Computed values

crystal; symmetry; case; functional; remark; result; observed
tetragonal KN₃; -; -; hybrid DFT (HSE06); -; computed least direct gap 5.57 eV; -
LiTi2V2O6; C2; element: Li; DFT (r2SCAN); -; mean voltage of filling it with Li 1.13 V; -
EuNi₂B₂C; I4/mmm, tetragonal; -; DFT (PBE); -; volume 11.3 Å³/atom; -
CaPtZn2; Cmcm; -; DFT (r2SCAN); -; "density 8.06 g/cm³; energy above competing phases 25 meV/atom; cohesive energy 3.33 eV/atom; states at Fermi level 0.50 per eV per atom"; -
CsRbPoF6; F-43m; -; DD-r²SCANH with spin-orbit coupling; -; excess of the least direct gap over the band gap by DD-r2SCANH 0.26 eV; -
β-BaZn₂As₂; -; -; HSEsol; -; "computed least direct gap 0.62 eV; density 6.20 g/cm³"; -
Mn3Ge2As; Cmcm; -; DFT (r2SCAN); -; energy of formation -0.24 eV/atom; -
CsGdSnS4; P21; -; r²SCAN+rVV10; -; "shear modulus 13 GPa; Young's modulus 34 GPa"; -
KZnVO4; Cc; -; DFT (r2SCAN); -; energy of formation -2.30 eV/atom; -
BaLaFe₃O₇; Cmm2, orthorhombic; -; r²SCAN+U; -; "gain of the lowest order found, collinear or not, over the try's own 12.1 meV per magnetic atom; gain of a non-collinear order with the crystal held 10.4 meV per magnetic atom; angle between the nearest spins that lie on no one line 127 °; gain of a non-collinear order over the lowest collinear one 9.6 meV per magnetic atom; gain of a non-coplanar order over the lowest flat or collinear one 0.0 meV per magnetic atom; lead of the lowest order, collinear or not, over parallel spins 186 meV per magnetic atom"; -
Mo₃Se₃S; R3̄, rhombohedral; -; r²SCAN+rVV10; the magnetic order is undecided; net moment 0.09 μB/atom; -
Mn₇O₈; Fm3̄m, cubic; -; DFT (r2SCAN); -; volume 11.1 Å³/atom; -
YRe₂B₂; Fddd, orthorhombic; -; DFT (r2SCAN); -; computed band gap 0.00 eV; -
Al₂ReO₆; P3̄1m, trigonal; -; DFT (r2SCAN); -; net moment 0.11 μB/atom; -
Ta₄BeSi; P4/nbm, tetragonal; -; DFT (PBE); -; energy of formation -0.46 eV/atom; -
K₃Cr(O₂)₄; I4̄2m, tetragonal; -; DFT (r2SCAN); -; "density 2.92 g/cm³; energy above competing phases 220 meV/atom; cohesive energy 3.67 eV/atom"; density 2.89 g/cm³ (tetragonal)
LiRu₂Si₂; I4/mmm, tetragonal; -; DFT (PBE); -; net moment 0.00 μB/atom; -
KMo₂O₆; P4/mmm, tetragonal; -; r²SCAN+U; -; energy of formation -2.00 eV/atom; -
Rb2NaCoF6; Fm-3m; -; r²SCAN+U; -; "largest atomic moment 3.16 μB; magnetisation 0.00 T; lead of parallel spins over the best other order -1 meV per magnetic atom"; -
AlZr₄RuI₄; P3̄m1, trigonal; -; rev-vdW-DF2; -; net moment 0.00 μB/atom; -
Ba₂SbCl; Pnma, orthorhombic; -; hybrid DFT (HSE06); -; computed least direct gap 1.16 eV; -
CaCuO2Br; P2221; -; r²SCANh; -; net moment 0.00 μB/atom; -
Eu₂AlTaO₆; Fm3̄m, cubic; -; DFT (PBE); -; volume 12.0 Å³/atom; -
SbBr2F; P21; -; r²SCAN+D4; -; computed band gap 3.37 eV; -